(112̄0)-oriented AgAl surface in R3̄m, 5.8 Å film; PBEsol; surface formation energy 1.0 J m⁻²
Mg2ZnO3 in P-3m1; PBE+U; calculated smallest direct gap 3.723 eV
B2NP, (11-20) film, about 7 Å thick (on the ordered crystal's own axes), with Sb for the outermost P; HSE06@PBE; IP 4.8 eV
Cd₂NF in R3̄m; PET-MAD-S 1.6 (machine-learned potential); lowest zone-center optical phonon frequency (negative if imaginary) 60.26 cm-1
Ba₂MoWO₈ in I4̄; PBE; cell volume per atom 18 Å³/atom
Sr₃MgSe₄ in Pm3̄m; PBEsol; optical anisotropy Δn (ne − no) 0.000
titania(B) in C2/m, (001) surface, 6.3 Å film; PBEsol; electron affinity (EA) 4.4 eV; vs experimental value: TiO2 (phase not stated): electron affinity = 4 eV
(001)-oriented TiGeSi surface in C2/c, 6.5 Å film; vdW-DF2; electronic density of states near the Fermi level (within about 0.2 eV) 0.961 states/eV per atom
ordered InP₀.₄As₀.₆ in R3m; PET-MAD-S 1.6+D3(BJ) (machine-learned potential); lowest zone-center optical phonon frequency (negative if imaginary) 31.77 cm-1
(101̄0)-oriented Pb₃STe₂ surface in P3̄m1, 11.7 Å film; PET-MAD-S 1.6 (machine-learned potential); surface formation energy 0.4 J m⁻²
Sm-type metallic lithium, substitutional Y (site 1 of 2), 1 in 48; PBEsol; a 3.075 Å; c 22.68 Å; mean dopant-site bond length (CN = 12) 3.202 Å; volumetric strain based on volume per atom 1.165 %
BaYCu2O5 in P4/mmm; PBE; electronic density of states near the Fermi level (within about 0.4 eV) 0.449 states/eV per atom
wurtzite GaSb in P63mc, (10-10) surface, 14.9 Å film; PBEsol; electron affinity (EA) 4.1 eV; vs experimental value: GaSb (cubic, F-43m): electron affinity = 4.06 eV (300 K)
HfPN₃ in Amm2; WC; calculated width of the largest electronic gap close to EF 0.621 eV; calculated occupied-unoccupied gap 0.621 eV
wurtzite CdS in P63mc; r²SCAN; a 4.164 Å; c 6.766 Å; density 4.723 g cm⁻³; ⟨dNN⟩ 2.544 Å; minimum atomic pair distance r_min 2.544 Å; vs experimental value: a = 4.136, c = 6.713 Å (hexagonal), density = 4.82 g/cm³ (300 K)
(101̄0)-oriented LaY surface in R3̄m, 7.4 Å film; PBE; ⟨dNN⟩ 3.465 Å; film thickness (nucleus to nucleus) 5.869 Å; minimum atomic pair distance r_min 3.419 Å